{"formula": "(001) face of bare monoclinic WO3", "case": "ordered monolayer of the thiol C11H22S (R-SH → RS* + H*, R = undec-10-enyl, H* on a surface anion), coverage 1.84 molecules nm⁻², 1 per surface cell", "xc": "rev-vdW-DF2", "remark": "not checked against measurements; protons moved, so the layer isn't quite the equation's product", "ΔE_rxn per molecule (vs uncoated surface + gas, negative if favourable) [eV]": -1.67, "monolayer formation energy per unit area from the uncoated surface and the gas (negative if favourable) [eV/nm²]": -3.1}
{"formula": "bare (111)-oriented copper surface", "case": "ordered monolayer of the alkyne C10H18 (R-C≡CH → RCC* + ½ H2, R = octyl), coverage 3.64 molecules nm⁻², 1 per surface cell", "xc": "optB88-vdW on rev-vdW-DF2 geometries", "remark": "not checked against measurements", "ΔE_rxn per molecule (vs uncoated surface + gas, negative if favourable) [eV]": -1.52}
{"formula": "bare (110)-oriented tungsten surface", "case": "ordered monolayer of the phosphonic acid C12H27O3P (R-PO(OH)2 → RPO3* + H2, R = dodecyl), coverage 4.72 molecules nm⁻², 1 per surface cell", "xc": "r2SCAN+rVV10 on rev-vdW-DF2 geometries", "remark": "not checked against measurements", "ΔE_rxn per molecule (vs uncoated surface + gas, negative if favourable) [eV]": -4.54, "work function of the bare surface [eV]": 5.02}
{"formula": "(-111) face of bare monoclinic HfO2", "case": "ordered monolayer of the sulfonic acid C8H18O3S (R-SO3H → RSO3* + H*, R = octyl, H* on a surface anion), coverage 2.29 molecules nm⁻², 1 per surface cell", "xc": "r2SCAN+rVV10 on rev-vdW-DF2 geometries", "remark": "not checked against measurements", "ΔE_rxn per molecule (vs uncoated surface + gas, negative if favourable) [eV]": -4.07}
{"formula": "OH-covered (0001) face of α-Al2O3 bearing 15.3 bridging OH groups per square nanometre", "case": "ordered monolayer of the silanetriol C10H7F17O3Si (O-H* + R-Si(OH)3 → O-Si(OH)2R* + H2O, R = 1H,1H,2H,2H-perfluorodecyl), coverage 3.41 molecules nm⁻², 2 per surface cell", "xc": "optB88-vdW on rev-vdW-DF2 geometries", "remark": "not checked against measurements; the silanes aren't cross-linked", "ΔE_rxn per molecule (vs uncoated surface + gas, negative if favourable) [eV]": -1.57}
{"formula": "low-cristobalite SiO2(101) with single (non-geminal) silanols at an areal density of 4.9 nm⁻²", "case": "ordered monolayer of the silanetriol C11H27NO3Si (O-H* + R-Si(OH)3 → O-Si(OH)2R* + H2O, R = 11-aminoundecyl), coverage 4.9 molecules nm⁻², 2 per surface cell", "xc": "optB88-vdW on rev-vdW-DF2 geometries", "remark": "not checked against measurements; the silanes aren't cross-linked", "ΔE_rxn per molecule (vs uncoated surface + gas, negative if favourable) [eV]": -2.09}
{"formula": "bare (0001)-oriented ruthenium surface", "case": "ordered monolayer of the alcohol C18H38O (R-OH → RO* + ½ H2, R = octadecyl), coverage 4.54 molecules nm⁻², 2 per surface cell", "xc": "optB88-vdW on rev-vdW-DF2 geometries", "remark": "not checked against measurements", "ΔE_rxn per molecule (vs uncoated surface + gas, negative if favourable) [eV]": -2.85}
{"formula": "unfunctionalized TiN(100)", "case": "ordered monolayer of the phosphonic acid C12H11O3P (R-PO(OH)2 → RPO3H* + ½ H2, R = biphenyl-4-yl), coverage 3.2 molecules nm⁻², 2 per surface cell", "xc": "optB88-vdW on rev-vdW-DF2 geometries", "remark": "not checked against measurements", "ΔE_rxn per molecule (vs uncoated surface + gas, negative if favourable) [eV]": -4.00}